Calculated properties

With RPBE, we obtain for the ordered K0.5Li0.5AlSi (001) surface (P4/nmm, tetragonal) (remark: relaxed again to a c axis 22% longer than its try's) a RPBE adsorption energy of H of 0.48 eV, a ΔE_ads(OH) at the RPBE level of -0.46 eV and a H adsorption energy minus OH adsorption energy (RPBE) of 0.94 eV.

With RPBE, we obtain for the Nb4N5 (001) surface (I-4m2, tetragonal) (slab: large) a RPBE adsorption energy of H of -0.68 eV.

Calculations on the Sn4FeMn (101) surface (P4/m, tetragonal) (slab: large) with RPBE yield a RPBE adsorption energy of H of 0.11 eV, a RPBE adsorption energy of S of -0.69 eV and a RPBE adsorption energy of H relative to that of S of 0.80 eV.

Calculations on the Ti3ScC3N (001) surface (P4/nmm, tetragonal) (slab: large) with RPBE yield a RPBE adsorption energy of H of -0.24 eV.

With RPBE, we obtain for the ordered NiGe0.5Si0.5 (110) surface (Pmc21, orthorhombic) (slab: large) a RPBE adsorption energy of H of -0.38 eV, a RPBE adsorption energy of S of -0.78 eV and a RPBE adsorption energy of H relative to that of S of 0.40 eV.

Calculations on the WHf7C8 (100) surface (Fm-3m, cubic) (slab: large) with RPBE yield a RPBE adsorption energy of H of -0.26 eV.

With RPBE, we obtain for the (10-12) surface of TiCuSn (P63mc) (slab: large) a RPBE adsorption energy of H of -0.48 eV.

With RPBE, we obtain for ordered ZnSnSb1.5As0.5 (C2, monoclinic) (remark: relaxed again to a volume 9% larger than its try's) a RPBE adsorption energy of H of 0.42 eV.